First-principles data

We ran VASP (PBEsol with hybrid band edges) on Ge, doped with 10^17.9 cm⁻³ Ga, grown at 750 °C (remark: in holes, at the solubility limit) and found that its log10 of the doping limit per cm³ is 20.54. We ran VASP (PBEsol) on aluminum-doped 4H-SiC with a doping concentration of 10^16.7 cm⁻³, grown at 2175 °C, an anion share of 1 and a hydrogen pressure of 10^−1 bar (remark: hydrogen from H2 or its compound with the anion, whichever gives it the lower chemical potential; in holes, at the solubility limit) and found that its log10 of the doping limit per cm³ is 20.68. When Si_(1−x)Ge_x (x = 35%) doped with 10^19.4 cm⁻³ Ga and grown at 400 °C is calculated with our DFT code (r2SCAN) (remark: in holes, at the solubility limit), the log10 of the doping limit per cm³ is 19.60. When 4H-SiC, doped with 10^19.2 cm⁻³ Al, grown at 1600 °C with anion share 1 and 10^−1 bar of hydrogen, annealed at 1200 °C is calculated with VASP (PBEsol with hybrid band edges) (remark: hydrogen from H2 or its compound with the anion, whichever gives it the lower chemical potential; in holes, at the solubility limit), the log10 of the doping limit per cm³ is 17.01. We ran VASP (PBEsol with hybrid band edges) on Ga-doped Si (10^19.8 cm⁻³) grown at 1200 °C (remark: in holes, at the solubility limit) and found that its log10 of the doping limit per cm³ is 20.04. When Al-doped Ge (10^19.9 cm⁻³) grown at 850 °C is calculated with VASP (PBEsol with hybrid band edges) (remark: in holes, at the solubility limit), the log10 of the doping limit per cm³ is 20.41. When CuGaS2, doped with 10^16.5 cm⁻³ Zn, grown at 925 °C with anion share 1 and copper share 1 is calculated with our DFT code (r2SCAN) (remark: in holes, at the solubility limit), the log10 of the doping limit per cm³ is 21.20. We ran our DFT code (r2SCAN) on WSe2 doped to 10^20.6 cm⁻³ with niobium and grown at 1100 °C with the anion chemical potential a fraction 0.66 of the way from the anion-poor to the anion-rich limit (remark: in holes, at the solubility limit) and found that its log10 of the doping limit per cm³ is 21.08. When GaAs doped to 10^19.3 cm⁻³ with zinc and grown at 900 °C with the anion chemical potential a fraction 0.8 of the way from the anion-poor to the anion-rich limit is calculated with VASP (PBEsol with hybrid band edges) (remark: in holes, at the solubility limit), the log10 of the doping limit per cm³ is 20.21. We ran our DFT code (r2SCAN) on ZnTe doped to 10^19.9 cm⁻³ with arsenic and grown at 1000 °C with the anion chemical potential a fraction 0.3 of the way from the anion-poor to the anion-rich limit (remark: in holes, at the solubility limit) and found that its log10 of the doping limit per cm³ is 20.41. We ran VASP (PBEsol) on diamond (C), doped with 10^18.8 cm⁻³ B, grown at 900 °C (remark: in holes, at the solubility limit) and found that its log10 of the doping limit per cm³ is 17.50. We ran our DFT code (r2SCAN) on MoS2 incorporating 30% WS2 and 10^20.7 tantalum atoms per cm³, grown at 800 °C with anion share 0.75 under a hydrogen pressure of 10^−4 bar and subsequently heat-treated at 675 °C (remark: hydrogen from H2 or its compound with the anion, whichever gives it the lower chemical potential; in holes, at the solubility limit) and found that its log10 of the doping limit per cm³ is 20.66. When lithium-doped SnS with a dopant concentration of 10^19 cm⁻³, annealed at 275 °C after growth at 400 °C, an anion share of 1 and a hydrogen partial pressure of 10^−2.5 bar is calculated with HSE (33% exact exchange) defect energies in mass action (remark: hydrogen from H2 or its compound with the anion, whichever gives it the lower chemical potential; in holes, at the solubility limit), the log10 of the doping limit per cm³ is 19.68. We ran VASP (PBEsol with hybrid band edges) on ZnSe doped to 10^18 cm⁻³ with lithium and grown at 500 °C with the anion chemical potential a fraction 1 of the way from the anion-poor to the anion-rich limit (remark: in holes, at the solubility limit) and found that its log10 of the doping limit per cm³ is 14.47. We ran VASP (PBEsol) on zinc-doped CuInSe2 with a dopant concentration of 10^18 cm⁻³, grown at 950 °C with anion and copper shares of 0.8 and 0.8 respectively (remark: in holes, at the solubility limit) and found that its log10 of the doping limit per cm³ is 20.91. We ran VASP (PBEsol) on sodium-doped SnSe with a dopant concentration of 10^18.15 cm⁻³, annealed at 275 °C after growth at 400 °C, an anion share of 1 and a hydrogen partial pressure of 10^−2.5 bar (remark: in holes, at the solubility limit) and found that its log10 of the doping limit per cm³ is 20.50. When WS2 doped to 10^20.7 cm⁻³ with niobium and grown at 1100 °C with the anion chemical potential a fraction 0.55 of the way from the anion-poor to the anion-rich limit is calculated with our DFT code (r2SCAN) (remark: in holes, at the solubility limit), the log10 of the doping limit per cm³ is 20.73. When GaAs doped to 10^19.65 cm⁻³ with beryllium and grown at 850 °C with the anion chemical potential a fraction 0.5 of the way from the anion-poor to the anion-rich limit is calculated with our DFT code (r2SCAN) (remark: in holes, at the solubility limit), the log10 of the doping limit per cm³ is 20.64. We ran HSE (33% exact exchange) defect energies in mass action on GaSb, doped with 10^20.2 cm⁻³ Zn, grown at 700 °C with anion share 0.6 and 10^−3 bar of hydrogen, annealed at 350 °C (remark: in holes, at the solubility limit) and found that its log10 of the doping limit per cm³ is 20.54. We ran VASP (PBEsol) on GaAs, doped with 10^17.4 cm⁻³ Zn, grown at 400 °C with anion share 0.7 (remark: in holes, at the solubility limit) and found that its log10 of the doping limit per cm³ is 20.35. When CdTe:P (35% CdSe, [P] = 10^18.8 cm⁻³, growth temperature 1000 °C, anion share 0.5) is calculated with VASP (PBEsol with hybrid band edges) (remark: in holes, at the solubility limit), the log10 of the doping limit per cm³ is 16.43. When GaAs:Be (40% AlAs, [Be] = 10^19 cm⁻³, growth temperature 650 °C, anion share 0.7) is calculated with our DFT code (r2SCAN) (remark: in holes, at the solubility limit), the log10 of the doping limit per cm³ is 20.10. When BP doped to 10^18.45 cm⁻³ with beryllium and grown at 1100 °C with the anion chemical potential a fraction 1 of the way from the anion-poor to the anion-rich limit is calculated with our DFT code (r2SCAN) (remark: in holes, at the solubility limit), the log10 of the doping limit per cm³ is 18.01. We ran HSE (25% exact exchange, 33% in cubic BN) defect energies in mass action on beryllium-doped BAs with a dopant concentration of 10^19.78 cm⁻³, annealed at 700 °C after growth at 900 °C, an anion share of 0.5 and a hydrogen partial pressure of 10^−1 bar (remark: in holes, at the solubility limit) and found that its log10 of the doping limit per cm³ is 19.02.